Calculations on RbTlSiS3 (space group No. 12) with r2SCAN+rVV10 shifted to the HSE06 gap yield an energy at which direct absorption first reaches 1 per micrometre of 3.55 eV, a calculated onset energy in excess of the band gap Eg of 0.43 eV, an energy at which direct absorption first reaches 10 per micrometre of 3.81 eV, a linear absorption coefficient (direct transitions, 589 nm) of 0.00 per μm and a photovoltaic efficiency limit of a 0.5 μm film from direct optical transitions of 0.9 %.
Calculations on AlPSeS3 (space group P1) with r2SCAN shifted to the HSE06 gap yield an energy at which direct absorption first reaches 1 per micrometre of 3.66 eV, a calculated onset energy in excess of the band gap Eg of 0.63 eV, an energy at which direct absorption first reaches 10 per micrometre of 4.57 eV, a linear absorption coefficient (direct transitions, 589 nm) of 0.00 per μm and a photovoltaic efficiency limit of a 0.5 μm film from direct optical transitions of 0.9 %.
With r2SCAN shifted to the HSE06 gap+SOC, we obtain for La(OH)2I (space group No. 11) an energy at which direct absorption first reaches 1 per micrometre of 4.11 eV, a calculated onset energy in excess of the band gap Eg of 0.26 eV, an energy at which direct absorption first reaches 10 per micrometre of 4.83 eV, a linear absorption coefficient (direct transitions, 589 nm) of 0.00 per μm and a photovoltaic efficiency limit of a 0.5 μm film from direct optical transitions of 0.0 %.
Calculations on the cesium dysprosium manganese bromide CsDyMnBr6 (space group No. 149) with r2SCAN+U+rVV10 shifted to the HSE06 gap (remark: 4f levels left out) yield an energy at which direct absorption first reaches 1 per micrometre of 5.03 eV, a calculated onset energy in excess of the band gap Eg of 0.17 eV, an energy at which direct absorption first reaches 10 per micrometre of 5.67 eV, a linear absorption coefficient (direct transitions, 589 nm) of 0.00 per μm and a photovoltaic efficiency limit of a 0.5 μm film from direct optical transitions of 0.0 %.
With r2SCAN+rVV10 shifted to the HSE06 gap, we obtain for the potassium thallium thulium chloride KTl2TmCl6 (space group No. 148) (remark: 4f levels left out) an energy at which direct absorption first reaches 1 per micrometre of 5.20 eV, a calculated onset energy in excess of the band gap Eg of 0.11 eV, an energy at which direct absorption first reaches 10 per micrometre of 5.50 eV, a linear absorption coefficient (direct transitions, 589 nm) of 0.00 per μm and a photovoltaic efficiency limit of a 0.5 μm film from direct optical transitions of 0.0 %.
With r2SCAN+rVV10 shifted to the HSE06 gap, we obtain for the gallium rhodium oxide GaRhO3 (space group No. 36) an energy at which direct absorption first reaches 1 per micrometre of 3.38 eV, a calculated onset energy in excess of the band gap Eg of 0.10 eV, an energy at which direct absorption first reaches 10 per micrometre of 3.87 eV, a linear absorption coefficient (direct transitions, 589 nm) of 0.00 per μm and a photovoltaic efficiency limit of a 0.5 μm film from direct optical transitions of 1.8 %.
Calculations on the sodium copper fluoride Na2CuF5 (space group No. 44) with r2SCAN shifted to the HSE06 gap yield an energy at which direct absorption first reaches 1 per micrometre of 3.55 eV, a calculated onset energy in excess of the band gap Eg of 0.02 eV, an energy at which direct absorption first reaches 10 per micrometre of 4.32 eV, a linear absorption coefficient (direct transitions, 589 nm) of 0.00 per μm and a photovoltaic efficiency limit of a 0.5 μm film from direct optical transitions of 0.8 %.
With r2SCAN shifted to the HSE06 gap, we obtain for the rubidium potassium zinc fluoride RbKZnF4 (space group No. 107) an energy at which direct absorption first reaches 1 per micrometre of 8.03 eV, a calculated onset energy in excess of the band gap Eg of 1.24 eV, an energy at which direct absorption first reaches 10 per micrometre of 8.55 eV, a linear absorption coefficient (direct transitions, 589 nm) of 0.00 per μm and a photovoltaic efficiency limit of a 0.5 μm film from direct optical transitions of 0.0 %.
With r2SCAN shifted to the HSE06 gap, we obtain for LiSr2SiO4F (space group P21/m) an energy at which direct absorption first reaches 1 per micrometre of 7.43 eV, a calculated onset energy in excess of the band gap Eg of 0.70 eV, an energy at which direct absorption first reaches 10 per micrometre of 7.87 eV, a linear absorption coefficient (direct transitions, 589 nm) of 0.00 per μm and a photovoltaic efficiency limit of a 0.5 μm film from direct optical transitions of 0.0 %.
With r2SCAN+rVV10 shifted to the HSE06 gap, we obtain for Rb2SrBe2H8 (space group R-3m) an energy at which direct absorption first reaches 1 per micrometre of 5.66 eV, a calculated onset energy in excess of the band gap Eg of 0.26 eV, an energy at which direct absorption first reaches 10 per micrometre of 5.69 eV, a linear absorption coefficient (direct transitions, 589 nm) of 0.00 per μm and a photovoltaic efficiency limit of a 0.5 μm film from direct optical transitions of 0.0 %.
With r2SCAN+rVV10 shifted to the HSE06 gap, we obtain for NaHAt (space group No. 2) an energy at which direct absorption first reaches 1 per micrometre of 4.16 eV, a calculated onset energy in excess of the band gap Eg of 0.03 eV, an energy at which direct absorption first reaches 10 per micrometre of 4.67 eV, a linear absorption coefficient (direct transitions, 589 nm) of 0.00 per μm and a photovoltaic efficiency limit of a 0.5 μm film from direct optical transitions of 0.0 %.
With r2SCAN+rVV10 shifted to the HSE06 gap, we obtain for the rubidium strontium neptunium chloride RbSrNpCl6 (space group No. 163) an energy at which direct absorption first reaches 1 per micrometre of 5.17 eV, a calculated onset energy in excess of the band gap Eg of 1.29 eV, an energy at which direct absorption first reaches 10 per micrometre of 5.26 eV, a linear absorption coefficient (direct transitions, 589 nm) of 0.00 per μm and a photovoltaic efficiency limit of a 0.5 μm film from direct optical transitions of 0.0 %.
Calculations on SrLaSi4N7 (space group P63mc) with r2SCAN shifted to the HSE06 gap yield an energy at which direct absorption first reaches 1 per micrometre of 4.64 eV, a calculated onset energy in excess of the band gap Eg of 0.98 eV, an energy at which direct absorption first reaches 10 per micrometre of 5.12 eV, a linear absorption coefficient (direct transitions, 589 nm) of 0.00 per μm and a photovoltaic efficiency limit of a 0.5 μm film from direct optical transitions of 0.0 %.
Calculations on the cadmium aluminum rhodium oxide CdAlRhO4 (space group No. 91) with r2SCAN shifted to the HSE06 gap yield an energy at which direct absorption first reaches 1 per micrometre of 3.73 eV, a calculated onset energy in excess of the band gap Eg of 0.29 eV, an energy at which direct absorption first reaches 10 per micrometre of 3.97 eV, a linear absorption coefficient (direct transitions, 589 nm) of 0.00 per μm and a photovoltaic efficiency limit of a 0.5 μm film from direct optical transitions of 0.5 %.
With r2SCAN+rVV10 shifted to the HSE06 gap, we obtain for the praseodymium neodymium chloride PrNdCl6 (space group No. 174) (remark: 4f levels left out) an energy at which direct absorption first reaches 1 per micrometre of 5.95 eV, a calculated onset energy in excess of the band gap Eg of 0.32 eV, an energy at which direct absorption first reaches 10 per micrometre of 6.21 eV, a linear absorption coefficient (direct transitions, 589 nm) of 0.00 per μm and a photovoltaic efficiency limit of a 0.5 μm film from direct optical transitions of 0.0 %.
Calculations on Sr(OH)Cl·4H2O (space group No. 2) with r2SCAN+rVV10 shifted to the HSE06 gap yield an energy at which direct absorption first reaches 1 per micrometre of 6.51 eV, a calculated onset energy in excess of the band gap Eg of 0.16 eV, an energy at which direct absorption first reaches 10 per micrometre of 7.09 eV, a linear absorption coefficient (direct transitions, 589 nm) of 0.00 per μm and a photovoltaic efficiency limit of a 0.5 μm film from direct optical transitions of 0.0 %.